Computed values

1. δ-ZnCl2(100), reaction Zn(OCH3)2* → Zn vacancy + Zn(OCH3)2(g) at a top Zn atom (originally bonded to 4 Cl), 1.82 nm² cell: HSE06-D3(BJ)//r2SCAN+rVV10 (remark: not checked against measurements) etch product desorption energy 3.49 eV
2. gas-phase reaction Sb(OEt)3 → SbH(OEt)2 + MeCHO: ωB97M-V//PBE0-D3(BJ) (remark: not checked against measurements) enthalpy of activation at 298 K (one step) 182.1 kJ mol⁻¹, one-step free-energy barrier, ΔG‡, at T = 298 K and p = 1 bar 188 kJ mol⁻¹, one-step free-energy barrier, ΔG‡, at T = 500 K and p = 1 bar 190 kJ mol⁻¹, one-step free-energy barrier, ΔG‡, at T = 700 K and p = 1 bar 192 kJ mol⁻¹
3. gas-phase reaction ZrF(OH)3 → Zr(OH)3 + F: ωB97M-V//PBE0-D3(BJ) (remark: not checked against measurements) bond dissociation enthalpy, ΔH_298 647.2 kJ mol⁻¹, Δ$_{r}$G (298 K, 1 bar) 608 kJ mol⁻¹, Δ$_{r}$G (500 K, 1 bar) 583 kJ mol⁻¹, Δ$_{r}$G (700 K, 1 bar) 558 kJ mol⁻¹
4. isolated slab with 8 metal-atom layers built from bulk ferroelectric Pca21 ZrO$_{2}$ in the (011) orientation, polar axis c, 1×2 cell, with 3 × (F⁻ added on the positive face and O replaced by F on the negative face) per 76 Å² cell: r2SCAN+rVV10 (remark: the same calculation in HSE06 missed its lab check; it may have no barrier to the lower form; only metastable; the k-mesh can miss a band edge) ionisation energy I from bulk E$_{v}$ at the surface with positive bound charge 7.47 eV, IP (bulk VBM, P⁻ surface) 7.04 eV
5. InSb, Ru$_{In}$: DD-RSH-CAM (remark: an unsure finite-size correction; spin-orbit coupling matters here, and is left out; less sure for a partly filled d or f shell; this method missed its lab check) (+/0) thermodynamic transition level above the valence band edge 0.14 eV, (+/0) thermodynamic transition level below the conduction band edge 0.29 eV
6. pristine molybdenum (110) substrate, Ta atom (in Cl4Ta; bonded to 4 Cl, and to 4 Mo of the surface) of the adsorbed product of the step TaCl5 → TaCl4* + Cl*, coverage 0.89 per nm²: r2SCAN on r2SCAN+rVV10 geometries (remark: the product may have lower forms) initial-state Bader charge of Ta (no core hole) 1.36 e, Bader charge of Ta with the core hole (hole charge included) 0.87 e, change in adsorbate Bader electron population from the ground state to the core-hole state (overestimates electron transfer) 1.33
7. free-standing fluorite-type CeO$_{2}$ (Fm-3m) nanosheet with (111) faces and 6 cation layers, bare: r2SCAN+rVV10 (remark: not checked against measurements) layer-averaged bond length for cation layer 1 (layer 1 outermost, both faces averaged) 2.342 Å, layer-averaged bond length for cation layer 2 (layer 1 outermost, both faces averaged) 2.348 Å, layer-averaged bond length for cation layer 3 (layer 1 outermost, both faces averaged) 2.350 Å
8. gas-phase reaction Si(CH3)3(NHSi(CH3)3) + Si(OH)(NH2)3 → Si(CH3)3(OSi(NH2)3) + Si(CH3)3(NH2), second reactant: a molecular model of a silanol on nitride; surface modeled: silicon nitride: ωB97X-D3(BJ) reaction entropy ΔS$_{r}$ (298 K, 1 bar) 5.7 J/(mol K), zero-point energy correction to the reaction enthalpy 0.4 kJ mol⁻¹
9. first intermediate of the wet-etch step in which aqueous HF breaks the Si-N bond of the silicon nitride cluster Si(NH$_{2}$)$_{3}$-NHSi(NH$_{2}$)$_{3}$, 3 further explicit waters, etchant at 1 mol/L, associative path; at this point: adduct: ωB97M-V/SMD//B3LYP-D4 Wiberg bond index (WBI) for the Si-N bond to the departing group 0.72, intrinsic atomic orbital (IAO) charge on the Si center 1.77 e, net atomic charge of the leaving N from IAO population analysis -1.20 e, Si-F WBO (newly formed bond) 0.48
10. Al6 cluster on Ru(0001), lowest form found, unreacted with the surface: r2SCAN+rVV10 (remark: this method missed its lab check; a much lower form may have been missed; a larger cell may hold a lower, longer shape) per-atom dissociation energy of the supported cluster into isolated adatoms 0.27 eV, energy to remove one atom from the cluster as an isolated adatom 0.61 eV, energy per metal atom referenced to the bulk phase of the metal -1.03 eV, average binding energy per atom of the supported cluster, free-atom reference (positive = bound) 4.77 eV, energy cost of dividing into two surface-bound clusters with 4 and 2 atoms 1.02 eV, energy cost of dividing into two surface-bound clusters with 3 and 3 atoms 0.65 eV
11. Ru(Me-amd)(CO) adsorbed on Al-terminated RuAl(100), Me-amd: N,N'-dimethylacetamidinate: optB88-vdW//rev-vdW-DF2 (remark: the same calculation in rev-vdW-DF2 missed its lab check) formation energy referenced to solid Ru and gas-phase CH$_{4}$, NH$_{3}$, H$_{2}$O and H$_{2}$ 3.67 eV
12. transition state of the gas-phase reaction HCl + Si(OH)3(Si(OH)3) → SiH(OH)3 + SiCl(OH)3, singlet path; second reactant: a molecular model of an oxygen vacancy, which is an Si-Si bond; surface modeled: silica: ωB97X-D3(BJ) forming Si–Cl bond length 3.01 Å, Si–Cl Mayer bond order (forming bond) 0.18
13. Ti (space group P63/mmc), N migration by the interstitial mechanism: r2SCAN+rVV10 on rescaled r2SCAN geometries (remark: the same calculation in r2SCAN missed its lab check on diffusivities) diffusion barrier along [001] without ZPE correction 2.51 eV, ZPE-corrected migration barrier in the [001] direction (ZPE from r2SCAN) 2.48 eV
14. zinc-blende BAs, N$_{i}$, charge -1: r2SCAN + T-matrix (remark: not checked against measurements; rough, as an atom is too loosely held to be harmonic) resonance frequency for phonon scattering 1.8 THz
15. [Ni(C$_{6}$H$_{4}$NO$_{2}$)(H$_{2}$O)$_{4}$]⁺ in aqueous solution, octahedral, triplet, ligand bound by 1 carboxyl O and 1 ring N; ligand, in any protonation state: picolinate: ωB97M-V/SMD//B3LYP-D4 with no outer waters Ni–O(carboxyl) Wiberg bond index 0.20, Wiberg bond index (WBI) for Ni–N(ligand ring) 0.22, Ni–OH2 Wiberg bond index 0.15
16. calcium- and tantalum-codoped wurtzite AlN, with 16.7% and 8.33% of cation sites occupied, respectively, stress-free, one quasi-random Al36Ca8Ta4N48 cell, lowest unconstrained path found for polarization reversal in 48 formula units: DFT (PBEsol) (remark: not checked against measurements) ferroelectric switching barrier 67.6 meV per formula unit